PBEsol on r2SCAN+rVV10 geometries predicts that a free-standing (101) film of 8 cation layers cut from polar orthorhombic (Pca21) ZrO2 (polar axis c, at +1.5% biaxial strain, bare) (remark: not checked against measurements; it may have no barrier to the lower form; only metastable) has a vacuum level step across the film (positive-polarization side minus negative-polarization side) of -1.17 eV. PBEsol on r2SCAN+rVV10 geometries predicts that a free-standing (001) film of 6 cation layers cut from polar orthorhombic (Pca21) HfO2 (polar axis c, with 1 × (Cl⁻ added on the positive face and H⁺ added on the negative face) per 26 Å² cell) (remark: not checked against measurements; sensitive to the arrangement of H) has a vacuum level step across the film (positive-polarization side minus negative-polarization side) of 0.39 eV. LDA on r2SCAN+rVV10 geometries predicts that a freestanding (001)-oriented Hf0.5Zr0.5O2 thin film 4 cation layers thick, cut from the ferroelectric orthorhombic Pca2_1 phase (polar axis: c, ordering: alternate Hf and Zr planes, adsorbates per 26 Å²: 1 OH⁻ on positive face, 1 H⁺ on negative face) (remark: not checked against measurements; sensitive to the arrangement of H) has a vacuum level step across the film (positive-polarization side minus negative-polarization side) of 0.10 eV.